Computed values

| Compound | Symmetry | System | Functional | Remark | Result |
|---|---|---|---|---|---|
| GaSb | F4̄3m | in uniaxial strain normal to (110), lateral lattice held | PBEsol | - | true tensile stress (at 1.2% tensile strain) 1.15 GPa; true tensile stress (at 3% tensile strain) 2.71 GPa; true tensile stress (at 6% tensile strain) 4.93 GPa; true tensile stress (at 9% tensile strain) 6.70 GPa; true tensile stress (at 12% tensile strain) 8.11 GPa; true tensile stress (at 15% tensile strain) 9.17 GPa |
| GaN | F4̄3m | in tension along [110], other stresses relaxed | r²SCAN | - | true tensile stress (at 1% tensile strain) 2.91 GPa; true tensile stress (at 2.5% tensile strain) 7.01 GPa; true tensile stress (at 5% tensile strain) 13.0 GPa; true tensile stress (at 7.5% tensile strain) 18.3 GPa; true tensile stress (at 10% tensile strain) 22.7 GPa; true tensile stress (at 12.5% tensile strain) 26.4 GPa |
| ZrSi2 | Cmcm | C49 structure, axes c < a < b, in tension along [100], other stresses relaxed | PBEsol | past the first instability in r2SCAN | true tensile stress (at 10% tensile strain) 16.1 GPa; true tensile stress (at 12.5% tensile strain) 18.7 GPa; true tensile stress (at 15% tensile strain) 20.8 GPa; true tensile stress (at 17.5% tensile strain) 22.4 GPa; true tensile stress (at 20% tensile strain) 23.1 GPa; true tensile stress (at 22.5% tensile strain) 22.6 GPa |
| CoSi | P2₁3 | B20 structure, in tension along [111], other stresses relaxed | r²SCAN | - | true tensile stress (at 30% tensile strain) 32.2 GPa |
| Ni | Fm-3m | in tension along [111], other stresses relaxed | PBEsol | past the first instability in PBEsol | true tensile stress (at 15% tensile strain) 34.3 GPa; true tensile stress (at 17.5% tensile strain) 36.4 GPa; true tensile stress (at 20% tensile strain) 37.8 GPa; true tensile stress (at 22.5% tensile strain) 38.7 GPa; true tensile stress (at 25% tensile strain) 38.9 GPa; true tensile stress (at 27.5% tensile strain) 38.6 GPa |
| ScN | Fm-3m | in tension along [110], other stresses relaxed | r²SCAN | past the first instability in r2SCAN | true tensile stress (at 7.5% tensile strain) 24.7 GPa; true tensile stress (at 10% tensile strain) 30.5 GPa; true tensile stress (at 12.5% tensile strain) 35.3 GPa; true tensile stress (at 15% tensile strain) 39.1 GPa; true tensile stress (at 17.5% tensile strain) 42.2 GPa; true tensile stress (at 20% tensile strain) 44.5 GPa |
| WSi2 | I4/mmm | C11b structure, in tension along [111], other stresses relaxed | PBEsol | - | true tensile stress (at 1% tensile strain) 4.96 GPa; true tensile stress (at 2.5% tensile strain) 11.7 GPa; true tensile stress (at 5% tensile strain) 20.9 GPa; true tensile stress (at 7.5% tensile strain) 28.0 GPa; true tensile stress (at 10% tensile strain) 33.4 GPa |
| W | Im-3m | ordered alloy with Cr on 1 of 16 W sites, neutral W15Cr cell of symmetry Pm-3m, in tension along [100], other stresses relaxed | PBEsol | - | true tensile stress (at 1% tensile strain) 3.98 GPa; true tensile stress (at 2.5% tensile strain) 9.54 GPa; true tensile stress (at 5% tensile strain) 17.9 GPa; true tensile stress (at 7.5% tensile strain) 24.4 GPa; true tensile stress (at 10% tensile strain) 28.2 GPa; true tensile stress (at 12.5% tensile strain) 28.9 GPa |
| PtSi | Pnma | MnP-type structure, axes b < a < c, in tension along [100], other stresses relaxed | r²SCAN | in r2SCAN the structure is unstable, or nearly so, even before it's strained | true tensile stress (at 1% tensile strain) 1.92 GPa; true tensile stress (at 2.5% tensile strain) 4.41 GPa; true tensile stress (at 5% tensile strain) 6.96 GPa; true tensile stress (at 7.5% tensile strain) 8.65 GPa; true tensile stress (at 10% tensile strain) 9.77 GPa; true tensile stress (at 11.5% tensile strain) 9.81 GPa |
| Al₃Ta | I4/mmm | D022 structure, in tension along [100], other stresses relaxed | PBEsol | - | true tensile stress (at 1% tensile strain) 2.14 GPa; true tensile stress (at 2.5% tensile strain) 5.27 GPa; true tensile stress (at 5% tensile strain) 10.2 GPa; true tensile stress (at 7.5% tensile strain) 14.6 GPa; true tensile stress (at 10% tensile strain) 18.1 GPa; true tensile stress (at 12.5% tensile strain) 20.4 GPa |
| InAs | F-43m | in uniaxial strain normal to (111), lateral lattice held | r²SCAN | - | true tensile stress (at 18% tensile strain) 9.68 GPa |
| InP | F4̄3m | ordered alloy with bismuth at a site fraction x = 1/8 on the phosphorus sublattice, neutral In8P7Bi cell of symmetry F-43m, in tension along [111], other stresses relaxed | RPBE | - | true tensile stress (at 1% tensile strain) 0.83 GPa; true tensile stress (at 2.5% tensile strain) 2.05 GPa; true tensile stress (at 5% tensile strain) 3.95 GPa; true tensile stress (at 7.5% tensile strain) 5.58 GPa; true tensile stress (at 10% tensile strain) 6.85 GPa; true tensile stress (at 12.5% tensile strain) 7.59 GPa |
| AlCo | Pm3̄m | under a constant hydrostatic pressure of 8 GPa, in tension along [111], other stresses relaxed, stress and strain counted from the hydrostatic state | PBEsol | - | true tensile stress (at 1% tensile strain) 3.92 GPa; true tensile stress (at 2.5% tensile strain) 9.16 GPa; true tensile stress (at 5% tensile strain) 16.3 GPa; true tensile stress (at 7.5% tensile strain) 22.0 GPa; true tensile stress (at 10% tensile strain) 26.3 GPa; true tensile stress (at 12.5% tensile strain) 29.5 GPa |
| CdS | P63mc | wurtzite structure, in tension along [0001], other stresses relaxed | RPBE | - | true tensile stress (at 13.1% tensile strain) 6.62 GPa; true tensile stress (at 13.8% tensile strain) 6.60 GPa; true tensile stress (at 14.4% tensile strain) 6.41 GPa; true tensile stress (at 15% tensile strain) 6.14 GPa |
| Rh | Fm-3m | in uniaxial strain normal to (110), lateral lattice held | PBEsol | past the first instability in r2SCAN | true tensile stress (at 30% tensile strain) 37.9 GPa; true tensile stress (at 33% tensile strain) 38.1 GPa; true tensile stress (at 36% tensile strain) 38.3 GPa; true tensile stress (at 39% tensile strain) 38.6 GPa; true tensile stress (at 42% tensile strain) 38.8 GPa; true tensile stress (at 45% tensile strain) 38.9 GPa |
| AlSb | F-43m | in tension along [110], other stresses relaxed | PBEsol | - | true tensile stress (at 15% tensile strain) 8.10 GPa; true tensile stress (at 17.5% tensile strain) 8.47 GPa; true tensile stress (at 20% tensile strain) 8.42 GPa; true tensile stress (at 22.5% tensile strain) 7.26 GPa |
| BN | P6₃mc | wurtzite structure, in tension along [10-10], other stresses relaxed | r²SCAN | - | true tensile stress (at 11.2% tensile strain) 66.2 GPa; true tensile stress (at 11.9% tensile strain) 65.9 GPa; true tensile stress (at 12.5% tensile strain) 62.0 GPa |
| CSi | F4̄3m | in tension along [221], other stresses relaxed | r²SCAN | - | true tensile stress (at 15% tensile strain) 49.1 GPa; true tensile stress (at 17.5% tensile strain) 49.4 GPa; true tensile stress (at 18.1% tensile strain) 49.2 GPa; true tensile stress (at 18.8% tensile strain) 48.2 GPa; true tensile stress (at 20% tensile strain) 45.8 GPa |